Calculated properties

Within DFT-r2SCAN, kesterite Ag2ZnSiSe4 is found to have a volumetric mass density of 5.38 g/cm^3, an energy above the convex hull of competing phases of 6 meV atom⁻¹ and an E_coh per atom of 3.22 eV/atom.

CaIr3B2 (P6/mmm, no. 191) was studied in DFT-r2SCAN, where its volumetric mass density equals 13.32 g/cm^3, its energy above the convex hull of competing phases equals 10 meV atom⁻¹, its E_coh per atom equals 6.62 eV/atom and its electronic density of states at the Fermi level N(EF) equals 0.16 per eV per atom.